First-principles data

Task: estimate the phonons at Γ and the response to a field (r2SCAN+rVV10) result for alpha-GeTe (R3m).
Answer: AMSET input static dielectric constant ε0 81.5 and effective polar-mode energy Epo 20 meV

Q: What does phonons at Γ and the response to a field (r2SCAN+rVV10) give for ordered Hg0.25Zn0.75Sb2 (P21) (temperature: 600, bands: hse06, carriers: electrons, doping: 19)?
A: The AMSET input static dielectric constant ε0 is 15.0.

Task: estimate the phonons at Γ and the response to a field (r2SCAN) result for AgScTe2 (P-421m).
Answer: AMSET input static dielectric constant ε0 26.3 and effective polar-mode energy Epo 24 meV

Task: estimate the phonons at Γ and the response to a field (r2SCAN) result for Cd2O8Te3 (C2/c) (temperature: 900, bands: hse06, carriers: holes, doping: 19).
Answer: AMSET input static dielectric constant ε0 15.0 and effective polar-mode energy Epo 43 meV